DFT results

Bi4TeSeS (P21/m) by rev-vdW-DF2 → energy of mixing from Bi4Se2S and Bi4Te2S in the R-3m structure 3.766 meV/atom